DFT results

r2SCAN predicts that SrCu2S2 (I4/mmm) has a formation enthalpy of -1.06 eV per atom.